{"compound": "Zr3Sb", "space_group": "Cmcm, No. 63", "method": "r2SCAN+rVV10", "formation energy [eV per atom]": -0.54}